Simulation summary

orthorhombic YZr$_{2}$F$_{11}$ (space group Ibam)
functional: r2SCAN+SOC
spin-orbit-induced spin splitting in the valence band: 0.00 meV
VB spin-splitting coefficient α: 0.00 eV Å
conduction band spin-splitting energy: 0.00 meV
conduction-band spin-splitting coefficient α: 0.00 eV Å

monoclinic C$_{2}$H$_{12}$GaN$_{2}$O$_{11}$P$_{3}$ (space group Cc)
functional: r2SCAN+SOC
spin-orbit-induced spin splitting in the valence band: 0.00 meV
conduction band spin-splitting energy: 0.00 meV

hexagonal La$_{3}$WO$_{6}$Cl$_{3}$ (space group P6$_{3}$/m)
functional: r2SCAN+SOC
spin-orbit-induced spin splitting in the valence band: 0.00 meV
VB spin-splitting coefficient α: 0.00 eV Å
conduction band spin-splitting energy: 0.00 meV
conduction-band spin-splitting coefficient α: 0.00 eV Å

CsLiSnBr6 (space group P312)
functional: r2SCAN+SOC
spin-orbit-induced spin splitting in the valence band: 10 meV
conduction band spin-splitting energy: 0.00 meV

Y3Ag4InS8 (space group R-3m)
functional: r2SCAN+SOC
spin-orbit-induced spin splitting in the valence band: 0.00 meV
VB spin-splitting coefficient α: 0.00 eV Å
conduction band spin-splitting energy: 0.00 meV
conduction-band spin-splitting coefficient α: 0.00 eV Å

LiSeH (space group Ama2)
functional: r2SCAN+SOC
spin-orbit-induced spin splitting in the valence band: 0.00 meV
conduction band spin-splitting energy: 0.00 meV
conduction-band spin-splitting coefficient α: 0.14 eV Å

Zr(AsO4)F (space group C2/m)
functional: r2SCAN+SOC
spin-orbit-induced spin splitting in the valence band: 0.00 meV
VB spin-splitting coefficient α: 0.00 eV Å
conduction band spin-splitting energy: 0.00 meV
conduction-band spin-splitting coefficient α: 0.00 eV Å

monoclinic BaLaGaO$_{4}$ (space group P2$_{1}$/m)
functional: r2SCAN+SOC
spin-orbit-induced spin splitting in the valence band: 0.00 meV
VB spin-splitting coefficient α: 0.00 eV Å
conduction band spin-splitting energy: 0.00 meV
conduction-band spin-splitting coefficient α: 0.00 eV Å

triclinic YPSe$_{2}$S$_{2}$ (space group P$\bar{1}$)
functional: r2SCAN+SOC
spin-orbit-induced spin splitting in the valence band: 0.00 meV
VB spin-splitting coefficient α: 0.00 eV Å
conduction band spin-splitting energy: 0.00 meV
conduction-band spin-splitting coefficient α: 0.00 eV Å

rhombohedral CsBe$_{2}$(BO$_{3}$)F$_{2}$ (space group R32)
functional: r2SCAN+SOC
spin-orbit-induced spin splitting in the valence band: 9 meV
VB spin-splitting coefficient α: 0.06 eV Å
conduction band spin-splitting energy: 0.00 meV

tetragonal Cs$_{3}$Pb$_{2}$Cl$_{7}$ (space group I4/mmm)
functional: r2SCAN+SOC
spin-orbit-induced spin splitting in the valence band: 0.00 meV
VB spin-splitting coefficient α: 0.00 eV Å
conduction band spin-splitting energy: 0.00 meV
conduction-band spin-splitting coefficient α: 0.00 eV Å

triclinic K$_{6}$U$_{2}$Mo$_{4}$O$_{21}$ (space group P$\bar{1}$)
functional: r2SCAN+SOC
spin-orbit-induced spin splitting in the valence band: 0.00 meV
VB spin-splitting coefficient α: 0.00 eV Å
conduction band spin-splitting energy: 0.00 meV
conduction-band spin-splitting coefficient α: 0.00 eV Å

Cs2Si2Se5 (space group C2/c)
functional: r2SCAN+SOC
spin-orbit-induced spin splitting in the valence band: 0.00 meV
VB spin-splitting coefficient α: 0.00 eV Å
conduction band spin-splitting energy: 0.00 meV
conduction-band spin-splitting coefficient α: 0.00 eV Å

monoclinic RbLiScF$_{5}$ (space group C2/c)
functional: r2SCAN+SOC
spin-orbit-induced spin splitting in the valence band: 0.00 meV
VB spin-splitting coefficient α: 0.00 eV Å
conduction band spin-splitting energy: 0.00 meV
conduction-band spin-splitting coefficient α: 0.00 eV Å

hexagonal NaBeAs (space group P6$_{3}$/mmc)
functional: r2SCAN+SOC
spin-orbit-induced spin splitting in the valence band: 0.00 meV
VB spin-splitting coefficient α: 0.00 eV Å
conduction band spin-splitting energy: 0.00 meV
conduction-band spin-splitting coefficient α: 0.00 eV Å

orthorhombic CsNbO(SO$_{4}$)$_{2}$ (space group Pnma)
functional: r2SCAN+SOC
spin-orbit-induced spin splitting in the valence band: 0.00 meV
VB spin-splitting coefficient α: 0.00 eV Å
conduction band spin-splitting energy: 0.00 meV
conduction-band spin-splitting coefficient α: 0.00 eV Å

tetragonal KNa$_{2}$Mg$_{2}$H$_{7}$ (space group I4/mmm)
functional: r2SCAN+SOC
spin-orbit-induced spin splitting in the valence band: 0.00 meV
VB spin-splitting coefficient α: 0.00 eV Å
conduction band spin-splitting energy: 0.00 meV
conduction-band spin-splitting coefficient α: 0.00 eV Å

monoclinic Li$_{2}$SrCdCl$_{6}$ (space group C2/c)
functional: r2SCAN+SOC
spin-orbit-induced spin splitting in the valence band: 0.00 meV
VB spin-splitting coefficient α: 0.00 eV Å
conduction band spin-splitting energy: 0.00 meV
conduction-band spin-splitting coefficient α: 0.00 eV Å

monoclinic SbNS$_{2}$F$_{6}$ (space group C2/m)
functional: r2SCAN+SOC
spin-orbit-induced spin splitting in the valence band: 0.00 meV
VB spin-splitting coefficient α: 0.00 eV Å
conduction band spin-splitting energy: 0.00 meV
conduction-band spin-splitting coefficient α: 0.00 eV Å

monoclinic MgAl$_{2}$Br$_{8}$ (space group C2/c)
functional: r2SCAN+SOC
spin-orbit-induced spin splitting in the valence band: 0.00 meV
VB spin-splitting coefficient α: 0.00 eV Å
conduction band spin-splitting energy: 0.00 meV
conduction-band spin-splitting coefficient α: 0.00 eV Å

triclinic C$_{20}$H$_{44}$Li$_{2}$N$_{4}$ (space group P$\bar{1}$)
functional: r2SCAN+SOC
spin-orbit-induced spin splitting in the valence band: 0.00 meV
VB spin-splitting coefficient α: 0.00 eV Å
conduction band spin-splitting energy: 0.00 meV
conduction-band spin-splitting coefficient α: 0.00 eV Å

tetragonal Al$_{2}$CS (space group I$\bar{4}$2d)
functional: r2SCAN+SOC
spin-orbit-induced spin splitting in the valence band: 0.00 meV
conduction band spin-splitting energy: 0.00 meV

K3Y2ScS6 (space group C2/m)
functional: r2SCAN+SOC
spin-orbit-induced spin splitting in the valence band: 0.00 meV
VB spin-splitting coefficient α: 0.00 eV Å
conduction band spin-splitting energy: 0.00 meV
conduction-band spin-splitting coefficient α: 0.00 eV Å

trigonal ZnScInF$_{6}$ (space group P312)
functional: r2SCAN+SOC
spin-orbit-induced spin splitting in the valence band: 0.00 meV
conduction band spin-splitting energy: 0.00 meV

triclinic C$_{8}$H$_{9}$NO$_{6}$ (space group P$\bar{1}$)
functional: r2SCAN+SOC
spin-orbit-induced spin splitting in the valence band: 0.00 meV
VB spin-splitting coefficient α: 0.00 eV Å
conduction band spin-splitting energy: 0.00 meV
conduction-band spin-splitting coefficient α: 0.00 eV Å

monoclinic Li$_{3}$LaY$_{2}$Te$_{6}$ (space group C2/m)
functional: r2SCAN+SOC
spin-orbit-induced spin splitting in the valence band: 0.00 meV
VB spin-splitting coefficient α: 0.00 eV Å
conduction band spin-splitting energy: 0.00 meV
conduction-band spin-splitting coefficient α: 0.00 eV Å

trigonal K$_{3}$CaCd$_{2}$F$_{9}$ (space group P$\bar{3}$m1)
functional: r2SCAN+SOC
spin-orbit-induced spin splitting in the valence band: 0.00 meV
VB spin-splitting coefficient α: 0.00 eV Å
conduction band spin-splitting energy: 0.00 meV
conduction-band spin-splitting coefficient α: 0.00 eV Å

C10H13NO (space group P21)
functional: r2SCAN+SOC
spin-orbit-induced spin splitting in the valence band: 0.00 meV
conduction band spin-splitting energy: 0.00 meV

monoclinic C$_{8}$H$_{7}$ClFNO (space group Cc)
functional: r2SCAN+SOC
spin-orbit-induced spin splitting in the valence band: 0.00 meV
conduction band spin-splitting energy: 0.00 meV

KMg2Cl5 (space group Cmcm)
functional: r2SCAN+SOC
spin-orbit-induced spin splitting in the valence band: 0.00 meV
VB spin-splitting coefficient α: 0.00 eV Å
conduction band spin-splitting energy: 0.00 meV
conduction-band spin-splitting coefficient α: 0.00 eV Å

triclinic TlS$_{3}$Cl (space group P$\bar{1}$)
functional: r2SCAN+SOC
spin-orbit-induced spin splitting in the valence band: 0.00 meV
VB spin-splitting coefficient α: 0.00 eV Å
conduction band spin-splitting energy: 0.00 meV
conduction-band spin-splitting coefficient α: 0.00 eV Å

cubic Cs$_{2}$NaAsF$_{6}$ (space group Fm$\bar{3}$m)
functional: r2SCAN+SOC
spin-orbit-induced spin splitting in the valence band: 0.00 meV
VB spin-splitting coefficient α: 0.00 eV Å
conduction band spin-splitting energy: 0.00 meV
conduction-band spin-splitting coefficient α: 0.00 eV Å